DFT results

[r2SCAN+U] LaMoO₃ (Pnma, no. 62): largest atomic moment = 1.67 μB, magnetisation = 0.00 T, lead of parallel spins over the best other order = -89.4 meV per magnetic atom